{"compound": "YTiP", "space_group": "Pnma", "method": "r2SCAN", "net magnetic moment [μB/atom]": 0.00}
{"compound": "BaPuS3", "space_group": "Pnma", "method": "r²SCAN+rVV10", "mean electron effective mass [m_e]": 5.70}
{"compound": "Ba2Pd4AgSn3", "space_group": "P-4m2", "method": "r2SCAN", "width of hyperbolic range [eV]": 0.00, "mean interband ε2 from 800 to 2500 nm": 32}
{"compound": "CaBi2O5", "space_group": "Pbca", "method": "r2SCAN", "electrons per atom (filled shells, Bi 6s)": 1.4, "band centre from the valence band top (filled shells, Bi 6s) [eV]": -8.63, "electrons per atom (filled shells, Bi 6p)": 1.3, "band centre from the valence band top (filled shells, Bi 6p) [eV]": -3.63, "electrons per atom (filled shells, O 2p)": 5.0, "band centre from the valence band top (filled shells, O 2p) [eV]": -2.17}